compound & space group & system & functional & remark & result & measured \\
\hline
elemental tantalum & Im$\bar{3}$m, #229 & - & r2SCAN meta-GGA & - & unit-cell parameter a 3.307 angstrom; theoretical density 16.61 g/cc; average nearest-neighbour interatomic distance 2.864 angstrom; mean Ta–neighbor distance (8 nearest neighbors) 2.864 angstrom & a = 3.3 Å (cubic), density 16.6 g/cm³ (cubic) \\
(100) MoSi2-type AlAu$_2$ surface & - & 8.3 Å film & r2SCAN meta-GGA & - & DOS near E$_F$ (about ±0.2 eV) 0.291 states/eV per atom & - \\
Al$_3$Cu$_2$Sr$_4$ & C2/m, #12 & - & HSEsol & - & calculated band gap 0.0 eV & - \\
(001) InPd surface & P2$_1$3, #198 & 7.8 Å film & TM & doubtful: it includes the strain energy of another functional's geometry & γ$_{surf}$ 1.3 J/m^2 & - \\
(100) Ag$_4$Pd$_5$ surface & I4/mmm, #139 & 16.8 Å film & HSE06 hybrid DFT & - & calculated band gap 0.0 eV & - \\
NaBH$_3$ & P$\bar{1}$, #2 & neutral vacant H site (site 3 of 3), 60-atom cell, from the pure elements & r2SCAN meta-GGA & - & formation energy E$_f$ 1.8 eV & - \\
ZnCu$_4$Ca$_2$Ge$_3$ & P$\bar{4}$m2, #115 & neutral vacant Ge site (5-fold site), 30-atom cell, from the pure elements & DFT (PBEsol) & - & formation energy E$_f$ 2.0 eV & - \\
CdInBr$_3$ & Pnma, #62 & Br-site S (2-fold site), 1 in 24 & DFT (PBEsol) & - & net spin magnetisation per cell 1 μ_B; largest atomic spin magnetic moment 0.237 μ_B & - \\
GaAlSr$_4$Te$_8$ & Pm, #6 & - & r2SCAN meta-GGA & - & E$_{form}$ -1.3 eV per atom & - \\
AlCdSbS & R3m, #160 & - & HSE06 hybrid DFT & - & V/N 27 Å³/atom & - \\
In$_7$AuSr$_2$ & P4mm, #99 & neutral N interstitial, 30-atom cell, from the pure elements & HSE06 hybrid DFT & doubtful: it includes the strain energy of another functional's geometry & formation energy E$_f$ 1.1 eV & - \\
Ir$_6$Sc$_2$B & Fm$\bar{3}$m, #225 & - & r2SCAN meta-GGA & - & DOS near E$_F$ (about ±0.4 eV) 0.451 states/eV per atom; Hill-averaged shear modulus G$_H$ 145.4 GPa; E$_{VRH}$ 369.5 GPa; C11 446.8 GPa; C12 179.7 GPa; C44 153.9 GPa & - \\
(001) zirconium dodecaboride surface & Fm$\bar{3}$m, #225 & 11.0 Å film & r²SCAN+SOC & - & work function 5.3 eV & - \\
Np2TaRh9 & P-3m1 & - & DFT (PBEsol) & - & net spin moment 0.2 Bohr magnetons per atom & - \\
Zn$_3$Mg$_3$Se$_4$Te$_2$ & P3m1, #156 & - & GAM & - & calculated widest DOS gap near the Fermi level E$_F$ 1.177 eV; calculated energy separation between the highest filled and lowest empty states 1.177 eV & - \\
GaIn$_6$Sb$_7$ & C2/m, #12 & In-site Sn (site 1 of 3), 1 in 18 & DFT-LDA & - & DOS near E$_F$ (about ±0.4 eV) 0.592 states/eV per atom & - \\
(110) CuBaAs surface & I4$_1$md, #109 & 4.7 Å film & HISS & - & EA 2.4 eV & - \\
(110) Zn$_2$ZrMg surface & P4/mmm, #123 & 8.7 Å film & DFT (PBEsol) & - & work function 3.9 eV & - \\
(010) Ga$_2$CoMg surface & P2$_1$/c, #14 & 7.1 Å film & DFT (PBEsol) & - & calculated band gap 0.0 eV & - \\
In3Ga4AsSb6 & Cm & Ge substituting for Sb (site 1 of 6), 1 in 18 & OFR2 & doubtful: it includes the strain energy of another functional's geometry & energy of substitution 0.5 eV & - \\
Zn$_3$PdPt$_2$Zr$_3$ & P31m, #157 & - & DFT (PBEsol) & - & DOS near E$_F$ (about ±0.4 eV) 0.626 states/eV per atom & - \\
K2PtCl6-type rubidium hexachlorohafnate & - & - & r2SCAN meta-GGA & - & unit-cell parameter a 10.19 angstrom & - \\
Al$_2$Ga$_5$Sb$_7$ & Cm, #8 & - & PBEsol+D3(BJ) & - & calculated energy separation between the highest filled and lowest empty states 0.155 eV & - \\
Be2Hf & P6/mmm & (11-20) surface, 5.6 Å film & DFT (PBEsol) & - & γ$_{surf}$ 2.7 J/m^2 & - \\